crystal & symmetry & system & theory & remark & result \\
\hline
Zn$_{3}$SnSeTe$_{3}$ & P4/mmm & - & OFR2 & - & volume 24.0 Å3/atom \\
magnesium cadmium mercury selenide MgCdHgSe$_{3}$ & P-4m2 & - & DFT-PBEsol & - & frequency of the lowest Γ-point optical mode (negative values denote imaginary frequencies) 20.96 cm-1; mean phonon thermal conductivity κ$_{ph}$ at a temperature of 300 K 1.473 W/m·K; lattice thermal conductivity perpendicular to the c axis at 300 K 1.760 W/m·K; κ$_{L}$,c(300 K) 0.900 W/m·K; directionally averaged lattice thermal conductivity at 300 K without isotope scattering 1.489 W/m·K \\
MgAu2ZnGa & P3m1 & - & r²SCAN+SOC & - & enthalpy of formation -0.38 eV atom⁻¹ \\
lanthanum platinum gallium germanide LaPt$_{2}$GaGe & I4mm & - & DFT-PBEsol & - & direction-averaged ω$_{p}$ 4.767 eV; intraband plasma frequency ω$_{p}$ (E ∥ ab) 4.693 eV; ħω_p,c 4.910 eV; (ρλ)_avg over directions 11.24 10⁻¹⁶ Ω m²; resistivity–mean free path product in the basal plane 10.59 10⁻¹⁶ Ω m²; bulk resistivity × MFP, c direction 12.79 10⁻¹⁶ Ω m² \\
CuSnF6 & P-1 & -1.5% uniaxial strain along [010] & CHGNet 0.3.0 (machine-learned potential) & - & strain energy 0.243 meV per atom; applied uniaxial stress (σ > 0 for tension) -0.359 GPa \\
InSb$_{3}$SeTe$_{5}$ & Pm & - & r²SCAN+D3(BJ) & - & enthalpy of formation -0.23 eV atom⁻¹ \\
Fe6Sn3Si2Ge & Immm & - & DFT-r2SCAN & - & bulk modulus B$_{0}$ 192 GPa \\
calcium hafnium oxide Ca$_{3}$Hf$_{2}$O$_{7}$ & I4/mmm & - & revPBE0 & - & calculated E$_{gap}$ 5.92 eV \\
chromium tin oxide CrSnO$_{2}$ & P6$_{3}$/mmc & - & PBEsol+DMFT & - & max. long-lived d moment (PM state) 2.940 Bohr magnetons; instantaneous d-shell moment (maximum over sites) 3.076 Bohr magnetons \\
Ru$_{2}$NiAl$_{3}$ intermetallic & P-3m1 & - & DFT-r2SCAN & - & volume 12.7 Å3/atom \\
GaAl$_{2}$P$_{2}$Sb & I-4m2 & - & DFT-r2SCAN & - & volume 23.2 Å3/atom \\
cadmium zinc oxide CdZn$_{2}$O$_{3}$ & P3m1 & - & RPA@r²SCAN & - & enthalpy of formation -1.50 eV atom⁻¹ \\
HfPdIn intermetallic & P6$_{3}$/mmc & - & DFT-HSE06 & doubtful: it includes the strain energy of another functional's geometry & enthalpy of formation -0.61 eV atom⁻¹ \\
Nb3AlC2N2 & P3m1 & - & DFT-PBEsol & - & frequency of the lowest Γ-point optical mode (negative values denote imaginary frequencies) 71.77 cm-1 \\
BaSr$_{2}$CaSe$_{2}$S$_{2}$ & P2/m & - & AM05 & - & harmonic average of the effective mass of holes over crystal directions 0.453 m_0; ΔH$_{mix}$ relative to BaSr$_{2}$CaSe$_{4}$ (P2/m) and BaSr$_{2}$CaS$_{4}$ (P2/m) 22.61 meV per atom \\
YNi$_{4}$Ga intermetallic & Cmmm & lattice parameters set to YNi$_{4}$Si values & DFT-HSE06 & without LO-TO splitting & highest-frequency Γ mode without LO–TO splitting 336 cm-1 \\
Sr$_{2}$Ca$_{2}$SbBiO & I4mm & under uniaxial strain of +2% in the [001] direction, other dimensions fixed & DFT-PBEsol & without LO-TO splitting & highest-frequency Γ mode without LO–TO splitting 285 cm-1 \\
Cu2AgZn & P4mm & - & r²SCAN+SOC & - & enthalpy of formation 0.01 eV atom⁻¹ \\
NiAl intermetallic & Pmmn & - & DFT-PBEsol & - & shear sound speed (polycrystalline) 3.108 km/s; Debye characteristic temperature from elastic data 451.3 K \\
titanium sulfide TiS$_{2}$ & Pa-3 & - & DFT-r2SCAN & - & electronic density of states near the Fermi level (within about 0.4 eV) 0.544 states/eV per atom \\
IrRh$_{3}$In$_{4}$ intermetallic & Im-3m & - & RPA@r²SCAN & - & ΔH$_{mix}$ relative to RhIn (Pm-3m) and IrIn (Pm-3m) 0.663 meV per atom \\
Tl$_{2}$PdCl$_{3}$Br & Amm2 & uniaxial strain ε = -1.6% along [001] & DFT-r2SCAN & - & calculated minimum vertical band gap 1.591 eV \\
Sn$_{4}$S$_{7}$Se & R3m & external pressure of 6 GPa & DFT-r2SCAN & - & lattice constant a 7.179 Å; cell length c 17.45 Å; ρ 4.976 g/cm^3; ⟨d$_{NN}$⟩ 2.547 Å; shortest bond length from Se to its first coordination sphere 2.643 Å; distance from selenium to the furthest atom in its first coordination sphere 2.643 Å \\
Pd$_{2}$AgZn intermetallic & Fm-3m & - & MACE-MPA-0 (machine-learned potential) & - & volume 15.7 Å3/atom \\
Sc$_{3}$ZnAl$_{2}$ intermetallic & P4/mmm & - & DFT-r2SCAN & without LO-TO splitting & highest-frequency Γ mode without LO–TO splitting 291 cm-1 \\
SrMgZn$_{2}$HF$_{7}$ & Amm2 & - & mBEEF & doubtful: it includes the strain energy of another functional's geometry & ΔH$_{mix}$ relative to SrMgZn$_{2}$F$_{8}$ (Cmmm) and SrMgZn$_{2}$H$_{8}$ (Cmmm) -6.276 meV per atom \\
D022 MoNi3 & I4/mmm & - & EAM (force field) & without LO-TO splitting & highest-frequency Γ mode without LO–TO splitting 292 cm-1 \\
Ba2LaRuO6 & P-1 & at 16 GPa & DFT-PBEsol & not the ground state & net magnetic moment μ 0.30 Bohr magnetons per atom \\
RbLi2CuS2 & I4/mmm, #139 & - & DFT-r2SCAN & - & m$_{e}$* 0.60 m_0 \\
CaRhO6I & P312 & - & DFT-PBEsol & - & volume 12.9 Å3/atom \\
Ga5P2AsSb2 & I-4m2 & - & DFT-PBEsol & - & C33 103.0 GPa; C44 48.41 GPa; Voigt-Reuss-Hill Poisson ratio ν$_{VRH}$ 0.249; empirical Vickers hardness estimate 6.000 GPa; isotropic aggregate V$_{P}$ 4.834 km/s; shear sound speed (polycrystalline) 2.793 km/s \\
Cs$_{2}$RhClBr$_{5}$ & I4mm & - & DFT-HSE06 & doubtful & calculated E$_{gap}$ 0.67 eV \\